Computed values

We ran PBE0-D3(BJ)//ωB97X-D3(BJ) on gaseous TiH (name: titanium monohydride) (remark: the doublet is spin-contaminated, so the true gap may differ much) and found that its change in electronic energy from quartet to doublet is 0.57 eV.